rev-vdW-DF2 predicts that the band of the O-H stretch of hydrogen-bonded OH bonded to Si (one mode per cell) at the reacting site before the step O-Hf(C5H5)2Cl* + H2O → O-Hf(C5H5)2(OH)* + HCl (earlier: HfCp2Cl2 binds at O-H and loses Cl as HCl) on (101) surface of α-cristobalite SiO2 with 4.9 Q³ silanols/nm² (slab model with a cell area of 1.6 nm²) (remark: not checked against measurements) has an IR intensity per cell with the field normal to the surface of 170 km/mol.